Relaxed structures from a DFT study of Ge on Al's site at the Sb core of the 30° Shockley partial in AlSb (F-43m)

They can include metastable forms and reference structures, such as a clean host or a free molecule. Learned potentials proposed many of the starting structures, and made any amorphous part.

The defect in the dipole's cell (Al287GeSb288, charge +1), relaxed in r2SCAN:
576
Lattice="23.3494 -21.4254 1.0394 22.1577 21.4254 -0.9375 0 0 17.4789" pbc="T T T"
Sb 13.613 10.25 -0.399
Al 16.155 11.133 -0.261
Al 31.296 11.138 -0.331
Sb 18.723 6.677 -0.209
Sb 26.313 6.67 -0.178
Al 21.262 7.56 -0.174
Al 28.829 7.554 -0.238
Sb 21.228 10.233 -0.189
Sb 28.792 10.227 -0.242
Al 23.756 11.121 -0.185
Sb 16.184 13.813 -0.233
Al 18.724 14.699 -0.156
Al 26.274 14.687 -0.18
Sb 23.877 3.108 -0.09
Al 18.84 4.007 -0.132
Al 26.394 3.999 -0.117
Sb 23.755 13.796 -0.146
Sb 18.793 17.374 -0.063
Sb 26.301 17.363 -0.097
Al 24.016 0.439 0.04
Al 21.331 18.283 -0.037
Sb 14.098 -0.483 0.132
Ge 16.558 0.449 0.051
Al 14.156 -3.196 0.299
Al 29.273 -3.117 0.254
Sb 31.911 -7.558 0.422
Sb 34.465 -3.909 0.416
Al 11.688 -6.872 0.498
Al 34.444 -6.612 0.524
Sb 11.715 -4.236 0.505
Sb 9.138 -7.63 0.641
Al 6.645 -3.152 0.77
Al 37.027 -3.066 0.91
Sb 6.713 -0.458 0.926
Al 4.259 0.487 1.042
Sb 44.903 -0.462 1.165
Al 42.402 0.446 1.232
Sb 4.61 3.145 1.319
Sb 37.195 -0.406 1.367
Al 7.174 4.018 1.394
Sb 7.235 6.696 1.494
Al 37.58 4.076 1.616
Sb 37.62 6.738 1.655
Al 9.783 7.556 1.703
Sb 12.429 3.084 1.828
Sb 35.073 3.255 1.809
Al 32.588 7.615 1.804
Sb 32.567 10.276 1.83
Al 12.343 11.174 1.761
Sb 14.917 6.676 1.861
Sb 30.095 6.677 1.938
Sb 17.431 10.246 1.936
Sb 10.452 -0.672 1.997
Al 14.951 3.999 1.986
Al 30.163 4.001 2.004
Sb 22.53 6.676 2.02
Al 17.452 7.571 1.965
Al 25.054 7.56 2.008
Sb 25.015 10.231 1.996
Al 19.966 11.13 1.994
Al 27.534 11.114 1.951
Sb 19.979 13.806 2.032
Sb 27.522 13.786 1.986
Al 22.507 14.698 2.049
Sb 32.741 -0.454 2.12
Sb 20.089 3.127 2.083
Sb 27.656 3.107 2.071
Al 22.618 4.008 2.085
Sb 22.561 17.374 2.141
Al 25.084 18.282 2.115
Sb 25.304 -0.459 2.222
Al 27.817 0.435 2.182
Al 20.263 0.468 2.228
Sb 17.738 -0.441 2.303
Al 12.819 0.473 2.284
Sb 20.402 -18.298 2.395
Al 22.92 -17.39 2.358
Sb 22.99 -14.714 2.441
Al 22.992 -6.692 2.449
Sb 22.932 -4.016 2.377
Al 17.868 -3.148 2.388
Al 25.455 -3.129 2.381
Al 17.972 -13.809 2.505
Al 25.517 -13.822 2.452
Sb 17.976 -11.137 2.533
Sb 25.544 -11.145 2.483
Al 20.492 -10.252 2.485
Al 28.076 -10.258 2.53
Sb 20.471 -7.577 2.468
Sb 28.071 -7.581 2.501
Sb 15.371 -4.04 2.506
Sb 30.565 -4.01 2.481
Al 33.093 -3.077 2.533
Al 15.418 -6.722 2.551
Al 30.605 -6.686 2.582
Al 10.402 -3.288 2.621
Al 35.056 0.716 2.619
Sb 33.164 -11.175 2.69
Al 12.935 -10.296 2.674
Sb 12.919 -7.63 2.71
Sb 35.717 -7.556 2.741
Al 7.875 -6.758 2.84
Sb 7.888 -4.092 2.904
Al 38.266 -6.7 2.981
Al 8.165 0.462 3.001
Sb 38.326 -4.022 3.07
Al 40.889 -3.143 3.169
Sb 3.087 -0.461 3.233
Al 0.592 0.459 3.299
Sb 41.154 -0.474 3.398
Al 38.656 0.398 3.503
Sb 8.499 3.087 3.562
Sb 38.804 3.099 3.751
Sb 11.072 6.622 3.917
Al 36.367 7.605 3.86
Al 11.068 3.922 3.951
Al 33.87 4.175 4.005
Sb 33.829 6.815 3.996
Al 13.609 7.551 4.029
Sb 13.614 10.245 3.969
Al 31.309 11.134 4.036
Al 28.836 7.565 4.128
Sb 28.797 10.237 4.126
Al 16.153 11.138 4.11
Sb 16.175 13.821 4.14
Sb 16.26 3.127 4.194
Sb 31.427 3.104 4.177
Al 18.799 4.014 4.247
Al 26.393 3.999 4.25
Sb 18.728 6.683 4.165
Sb 26.321 6.672 4.189
Al 21.261 7.566 4.199
Sb 21.233 10.239 4.18
Al 23.76 11.128 4.185
Sb 23.768 13.804 4.222
Al 18.715 14.7 4.219
Al 26.289 14.696 4.188
Al 31.522 0.409 4.33
Sb 23.879 3.11 4.28
Sb 18.773 17.376 4.319
Sb 26.342 17.377 4.269
Al 21.309 18.282 4.338
Sb 21.524 -0.453 4.415
Sb 29.019 -0.461 4.413
Al 24.037 0.441 4.392
Sb 24.166 -18.289 4.537
Al 21.662 -3.125 4.549
Al 16.377 0.472 4.46
Al 19.146 -17.401 4.597
Al 26.7 -17.383 4.552
Sb 26.778 -14.707 4.64
Al 21.729 -13.823 4.634
Sb 24.257 -7.579 4.644
Al 19.204 -6.69 4.649
Sb 19.146 -4.008 4.582
Sb 26.73 -4.022 4.59
Al 29.257 -3.123 4.631
Sb 13.869 -0.473 4.576
Sb 19.213 -14.721 4.673
Al 29.316 -13.819 4.709
Sb 21.748 -11.145 4.667
Sb 29.357 -11.138 4.729
Al 16.719 -10.261 4.73
Al 24.272 -10.256 4.664
Sb 16.696 -7.588 4.72
Al 26.787 -6.696 4.671
Al 14.092 -3.146 4.682
Sb 14.213 -11.163 4.827
Al 31.897 -10.248 4.849
Sb 31.916 -7.554 4.791
Sb 34.484 -3.907 4.781
Al 11.623 -6.704 4.878
Al 34.452 -6.612 4.89
Sb 11.587 -4.004 4.894
Sb 9.128 -7.621 5.01
Al 6.708 -3.156 5.135
Sb 6.979 -0.473 5.239
Al 35.117 0.715 5.234
Al 37.068 -3.099 5.259
Al 4.447 0.457 5.373
Sb 44.824 -0.461 5.559
Al 42.325 0.449 5.638
Sb 37.432 -0.474 5.715
Sb 4.638 3.129 5.678
Al 7.19 4.009 5.744
Sb 7.246 6.69 5.851
Al 37.607 4.078 5.955
Sb 37.629 6.74 6.024
Sb 35.117 3.232 6.133
Al 9.791 7.556 6.065
Al 12.344 11.175 6.129
Sb 12.395 3.052 6.22
Sb 14.899 6.67 6.245
Al 32.58 7.624 6.207
Sb 32.564 10.283 6.214
Al 14.936 3.991 6.344
Al 30.151 4.005 6.342
Sb 30.088 6.681 6.308
Al 17.44 7.565 6.334
Sb 17.428 10.242 6.304
Al 27.532 11.108 6.323
Sb 20.086 3.12 6.442
Sb 27.645 3.107 6.441
Sb 22.532 6.675 6.387
Al 25.055 7.557 6.374
Sb 25.013 10.229 6.365
Al 19.964 11.127 6.362
Sb 19.983 13.803 6.397
Sb 27.515 13.779 6.362
Al 22.511 14.698 6.414
Sb 32.96 -0.394 6.473
Al 22.609 4.005 6.453
Sb 22.569 17.374 6.499
Al 25.092 18.287 6.47
Sb 17.761 -0.455 6.586
Sb 25.263 -0.461 6.61
Al 27.767 0.435 6.581
Al 20.259 0.454 6.579
Al 22.907 -17.388 6.732
Sb 20.385 -18.297 6.77
Sb 22.985 -14.711 6.813
Al 25.51 -13.812 6.823
Sb 20.464 -7.569 6.841
Al 22.985 -6.689 6.822
Sb 15.377 -4.042 6.842
Sb 22.921 -4.014 6.752
Sb 30.589 -3.987 6.845
Al 17.873 -3.128 6.758
Al 25.444 -3.13 6.754
Al 12.652 0.437 6.816
Al 17.978 -13.806 6.873
Sb 17.977 -11.134 6.908
Sb 25.545 -11.136 6.853
Al 20.491 -10.246 6.856
Al 28.079 -10.249 6.902
Sb 28.08 -7.569 6.87
Al 15.422 -6.718 6.905
Al 30.617 -6.67 6.949
Al 33.123 -3.043 6.89
Al 12.934 -10.299 7.01
Sb 12.922 -7.636 7.005
Sb 33.166 -11.176 7.057
Sb 35.713 -7.554 7.113
Al 7.866 -6.77 7.22
Al 10.368 -3.282 7.195
Sb 7.861 -4.109 7.311
Al 38.26 -6.695 7.362
Sb 38.308 -4.015 7.468
Sb 3.127 -0.453 7.527
Al 40.868 -3.133 7.553
Al 0.627 0.46 7.615
Al 7.997 0.49 7.556
Sb 10.362 -0.664 7.811
Sb 41.06 -0.457 7.82
Al 38.554 0.473 7.964
Sb 8.458 3.117 7.953
Sb 38.787 3.147 8.135
Al 36.362 7.611 8.227
Al 11.045 3.936 8.323
Al 33.869 4.052 8.348
Sb 11.063 6.632 8.289
Sb 13.612 10.255 8.34
Sb 33.853 6.724 8.354
Al 13.6 7.564 8.4
Al 31.293 11.134 8.409
Sb 16.278 3.118 8.546
Sb 31.391 3.131 8.534
Sb 18.733 6.69 8.53
Al 28.827 7.552 8.502
Sb 28.79 10.224 8.498
Al 16.155 11.136 8.478
Sb 16.185 13.815 8.506
Al 31.604 0.468 8.615
Al 18.801 4.021 8.603
Al 26.389 3.997 8.622
Sb 26.311 6.668 8.562
Al 21.264 7.569 8.565
Sb 21.232 10.241 8.55
Al 23.757 11.125 8.555
Sb 23.755 13.799 8.593
Al 18.725 14.7 8.584
Al 26.273 14.688 8.559
Sb 26.297 17.364 8.643
Sb 29.092 -0.451 8.746
Sb 23.872 3.107 8.65
Sb 18.793 17.376 8.676
Al 21.331 18.284 8.703
Sb 21.484 -0.451 8.8
Al 23.999 0.437 8.78
Al 16.565 0.462 8.786
Sb 24.175 -18.289 8.897
Al 26.709 -17.385 8.907
Al 21.644 -3.122 8.923
Sb 14.115 -0.49 8.874
Al 19.146 -17.395 8.976
Sb 19.212 -14.715 9.046
Sb 26.783 -14.709 9
Al 21.728 -13.818 9.007
Sb 21.751 -11.138 9.037
Al 24.275 -10.25 9.035
Sb 24.261 -7.574 9.012
Al 19.191 -6.689 9.024
Al 26.791 -6.688 9.039
Sb 19.129 -4.012 8.956
Sb 26.737 -4.013 8.956
Al 14.134 -3.173 9.037
Al 29.269 -3.117 8.993
Al 29.323 -13.83 9.071
Sb 29.358 -11.146 9.095
Al 16.705 -10.26 9.1
Sb 16.678 -7.585 9.092
Sb 14.19 -11.143 9.196
Al 31.897 -10.252 9.217
Sb 31.911 -7.558 9.161
Al 11.681 -6.875 9.238
Sb 11.708 -4.243 9.245
Sb 34.466 -3.911 9.156
Al 34.445 -6.614 9.264
Sb 9.133 -7.635 9.38
Al 6.64 -3.151 9.51
Al 37.027 -3.066 9.65
Sb 6.694 -0.457 9.67
Al 4.245 0.488 9.783
Sb 44.904 -0.461 9.905
Al 42.403 0.447 9.971
Sb 37.196 -0.407 10.106
Sb 4.606 3.145 10.058
Al 7.169 4.018 10.13
Sb 7.234 6.696 10.233
Al 37.58 4.076 10.355
Sb 37.62 6.738 10.394
Al 9.784 7.556 10.439
Sb 35.073 3.255 10.548
Al 32.587 7.614 10.543
Al 12.344 11.173 10.503
Sb 12.435 3.078 10.56
Sb 14.911 6.689 10.607
Sb 32.566 10.275 10.569
Sb 10.43 -0.672 10.735
Al 14.958 4.016 10.683
Al 30.161 3.999 10.744
Sb 30.094 6.675 10.678
Al 17.449 7.576 10.699
Al 25.052 7.558 10.747
Sb 25.014 10.23 10.736
Sb 17.431 10.25 10.676
Al 19.966 11.133 10.733
Al 27.532 11.112 10.691
Sb 27.52 13.784 10.726
Sb 20.078 3.119 10.808
Sb 27.653 3.106 10.81
Al 22.603 4.004 10.822
Sb 22.529 6.675 10.757
Sb 19.98 13.809 10.772
Al 22.508 14.699 10.789
Sb 32.74 -0.455 10.858
Al 27.809 0.434 10.922
Sb 22.561 17.375 10.882
Al 25.084 18.282 10.856
Sb 17.73 -0.45 11.039
Sb 25.294 -0.458 10.962
Al 12.808 0.453 10.981
Al 20.236 0.453 10.984
Sb 20.402 -18.298 11.135
Al 22.919 -17.389 11.097
Sb 22.925 -4.012 11.115
Al 17.87 -3.124 11.141
Al 25.449 -3.128 11.121
Sb 22.99 -14.713 11.18
Al 17.972 -13.808 11.245
Al 25.516 -13.821 11.19
Sb 25.544 -11.144 11.221
Al 20.49 -10.245 11.225
Sb 20.465 -7.568 11.208
Sb 28.07 -7.58 11.239
Al 22.988 -6.687 11.189
Sb 15.373 -4.037 11.234
Sb 30.563 -4.01 11.219
Sb 17.976 -11.136 11.272
Al 28.076 -10.257 11.269
Al 15.416 -6.714 11.287
Al 30.604 -6.686 11.321
Al 33.092 -3.078 11.271
Sb 33.164 -11.175 11.429
Al 12.934 -10.297 11.413
Sb 12.918 -7.632 11.447
Al 10.394 -3.288 11.354
Al 35.056 0.716 11.357
Sb 35.717 -7.556 11.482
Al 7.872 -6.76 11.579
Sb 7.883 -4.095 11.643
Al 38.267 -6.7 11.721
Al 8.158 0.459 11.738
Sb 38.326 -4.022 11.81
Al 40.889 -3.143 11.909
Sb 3.084 -0.461 11.978
Al 0.59 0.459 12.041
Sb 41.154 -0.474 12.138
Al 38.656 0.397 12.242
Sb 8.493 3.086 12.298
Sb 38.804 3.099 12.49
Al 36.367 7.605 12.6
Al 11.062 3.924 12.666
Al 33.87 4.175 12.744
Sb 11.071 6.623 12.655
Sb 33.829 6.815 12.735
Sb 13.614 10.245 12.715
Al 13.608 7.55 12.771
Al 31.309 11.133 12.775
Sb 16.258 3.124 12.908
Sb 31.427 3.104 12.915
Sb 18.727 6.682 12.899
Sb 26.32 6.671 12.929
Al 21.26 7.565 12.934
Al 28.835 7.565 12.867
Sb 21.233 10.239 12.919
Sb 28.797 10.237 12.865
Al 16.152 11.138 12.85
Al 23.759 11.127 12.924
Sb 16.174 13.82 12.881
Al 26.289 14.696 12.928
Sb 23.877 3.109 13.014
Al 18.796 4.012 12.969
Al 26.391 3.998 12.988
Sb 23.768 13.804 12.962
Al 18.715 14.7 12.96
Sb 26.343 17.376 13.01
Al 24.035 0.441 13.141
Al 31.521 0.408 13.068
Sb 18.773 17.376 13.059
Al 21.309 18.281 13.079
Sb 21.521 -0.453 13.162
Sb 29.019 -0.462 13.15
Al 16.377 0.468 13.17
Sb 24.165 -18.288 13.277
Al 19.146 -17.401 13.336
Al 26.699 -17.383 13.291
Sb 19.145 -4.006 13.326
Sb 26.729 -4.023 13.327
Al 21.662 -3.125 13.294
Sb 13.868 -0.476 13.289
Sb 19.213 -14.721 13.412
Sb 26.778 -14.707 13.379
Al 21.729 -13.823 13.373
Al 29.315 -13.819 13.447
Sb 21.748 -11.144 13.404
Al 24.272 -10.256 13.403
Sb 24.257 -7.579 13.381
Al 19.203 -6.689 13.397
Al 26.786 -6.696 13.41
Al 14.09 -3.149 13.403
Al 29.257 -3.123 13.37
Sb 29.357 -11.138 13.468
Al 16.719 -10.261 13.468
Sb 16.695 -7.588 13.456
Sb 31.916 -7.554 13.53
Sb 34.484 -3.907 13.52
Sb 14.213 -11.164 13.566
Al 31.897 -10.248 13.588
Al 11.623 -6.705 13.613
Al 34.451 -6.612 13.63
Sb 11.587 -4.005 13.625
Sb 9.128 -7.622 13.749
Al 6.71 -3.157 13.875
Al 37.068 -3.1 13.999
Sb 6.983 -0.473 13.982
Al 35.117 0.715 13.972
Al 4.45 0.456 14.116
Sb 44.824 -0.462 14.302
Al 42.325 0.449 14.379
Sb 4.638 3.129 14.418
Sb 37.432 -0.474 14.454
Al 7.19 4.009 14.48
Sb 7.245 6.69 14.591
Al 37.607 4.078 14.694
Sb 37.629 6.74 14.764
Al 9.788 7.555 14.802
Sb 12.383 3.061 14.949
Sb 35.117 3.232 14.872
Al 32.581 7.625 14.947
Al 12.342 11.176 14.87
Al 14.928 3.969 15.049
Sb 14.903 6.655 14.992
Sb 30.089 6.681 15.047
Sb 17.427 10.237 15.044
Sb 32.564 10.283 14.953
Al 30.152 4.006 15.081
Sb 22.531 6.675 15.125
Al 17.441 7.56 15.068
Al 25.055 7.557 15.113
Sb 25.014 10.228 15.105
Al 19.964 11.124 15.101
Al 27.533 11.109 15.062
Sb 19.982 13.8 15.137
Sb 27.517 13.78 15.102
Sb 32.961 -0.394 15.211
Sb 20.09 3.123 15.169
Sb 27.646 3.107 15.179
Al 22.618 4.006 15.19
Al 22.51 14.697 15.154
Sb 22.57 17.373 15.239
Al 25.093 18.286 15.21
Sb 17.758 -0.46 15.33
Sb 25.272 -0.463 15.349
Al 27.774 0.435 15.321
Al 20.278 0.465 15.335
Sb 20.385 -18.297 15.509
Al 22.907 -17.389 15.472
Sb 22.927 -4.019 15.49
Al 17.87 -3.156 15.515
Al 25.45 -3.132 15.495
Al 12.662 0.451 15.512
Sb 22.985 -14.712 15.552
Al 17.978 -13.807 15.612
Al 25.51 -13.813 15.563
Sb 17.977 -11.135 15.646
Sb 25.545 -11.137 15.591
Al 20.493 -10.251 15.595
Al 28.079 -10.249 15.641
Sb 20.468 -7.576 15.58
Sb 28.081 -7.57 15.609
Al 15.423 -6.728 15.643
Al 22.989 -6.693 15.562
Sb 15.372 -4.048 15.57
Sb 30.59 -3.988 15.584
Al 33.124 -3.042 15.629
Al 12.934 -10.3 15.749
Sb 12.921 -7.637 15.742
Al 30.617 -6.67 15.688
Sb 33.166 -11.176 15.797
Sb 35.712 -7.553 15.854
Al 10.376 -3.285 15.928
Al 7.869 -6.77 15.958
Al 38.259 -6.695 16.102
Sb 7.866 -4.107 16.05
Sb 38.307 -4.015 16.208
Al 40.867 -3.133 16.293
Sb 3.131 -0.454 16.27
Al 8.017 0.49 16.292
Al 0.63 0.459 16.356
Sb 10.392 -0.667 16.552
Sb 41.059 -0.457 16.561
Al 38.553 0.473 16.703
Sb 8.46 3.119 16.691
Sb 38.787 3.147 16.875
Sb 11.061 6.634 17.029
Al 36.363 7.61 16.966
Al 11.043 3.94 17.061
Al 33.87 4.053 17.087
Sb 33.853 6.725 17.093
Al 13.6 7.559 17.139
Sb 16.29 3.117 17.302
Sb 31.392 3.132 17.273
Al 31.609 0.47 17.355
Sb 21.501 -0.458 17.538
Sb 29.098 -0.451 17.485
Sb 24.176 -18.289 17.637
Al 26.71 -17.386 17.647
Al 19.146 -17.396 17.715
Sb 26.782 -14.71 17.74
Al 21.729 -13.822 17.746
Sb 19.143 -4.024 17.697
Sb 26.743 -4.015 17.695
Al 21.658 -3.131 17.663
Sb 19.212 -14.717 17.785
Al 29.322 -13.83 17.81
Sb 21.753 -11.143 17.776
Sb 29.358 -11.146 17.835
Al 16.707 -10.263 17.839
Al 24.276 -10.254 17.774
Sb 16.679 -7.587 17.832
Sb 24.265 -7.577 17.752
Al 19.195 -6.705 17.765
Al 26.794 -6.69 17.779
Sb 14.19 -11.143 17.936
Al 31.896 -10.252 17.957
